Calculated properties

* Ir2AlGe2 (space group P3m1): r2SCAN+rVV10 min. mode Gruneisen parameter at Γ (wavenumbers over 50 cm⁻¹) 1.72, mode Grüneisen parameter γi for the highest zone-centre optical mode 2.09, pressure slope dν/dP of the highest-wavenumber Raman band 3.44 cm⁻¹ per GPa, pressure coefficient dν/dP of the highest optical mode at Γ 3.44 cm⁻¹ per GPa, maximum zone-center phonon frequency without the nonanalytic correction 320 cm^-1, bulk modulus from hydrostatic compression 195 GPa
* La3Ni3Si7 (space group Amm2): r2SCAN meta-GGA min. mode Gruneisen parameter at Γ (wavenumbers over 50 cm⁻¹) 0.89, mode Grüneisen parameter γi for the highest zone-centre optical mode 1.51, pressure coefficient dν/dP of the highest optical mode at Γ 4.90 cm⁻¹ per GPa, maximum zone-center phonon frequency without the nonanalytic correction 373 cm^-1, pressure slope dν/dP of the highest-wavenumber Raman band 4.90 cm⁻¹ per GPa, bulk modulus from hydrostatic compression 115 GPa
* FeB-type zirconium monogermanide: r2SCAN meta-GGA min. mode Gruneisen parameter at Γ (wavenumbers over 50 cm⁻¹) 1.20, mode Grüneisen parameter γi for the highest zone-centre optical mode 1.89, pressure coefficient dν/dP of the highest optical mode at Γ 3.69 cm⁻¹ per GPa, maximum zone-center phonon frequency without the nonanalytic correction 255 cm^-1, pressure slope dν/dP of the highest-wavenumber Raman band 3.69 cm⁻¹ per GPa, bulk modulus from hydrostatic compression 131 GPa
* Zn5Ga9Ge5BN20 (space group I-4): r2SCAN meta-GGA min. mode Gruneisen parameter at Γ (wavenumbers over 50 cm⁻¹) -0.14, mode Grüneisen parameter γi for the highest zone-centre optical mode 1.14, pressure coefficient dν/dP of the highest optical mode at Γ 4.51 cm⁻¹ per GPa, maximum zone-center phonon frequency without the nonanalytic correction 781 cm^-1, pressure slope dν/dP of the highest-wavenumber Raman band 4.51 cm⁻¹ per GPa, bulk modulus from hydrostatic compression 198 GPa